Calculated properties

CuO3Rh (space group Cmmm) by r²SCAN+U → Cu 3d contribution to N(E_F) in states per eV per Cu atom 0.089, Rh 4d contribution to N(E_F) in states per eV per Rh atom 1.28, O 2p contribution to N(E_F) in states per eV per O atom 0.35
AsZr2 (space group Pnma) by r2SCAN → incompressibility 129 GPa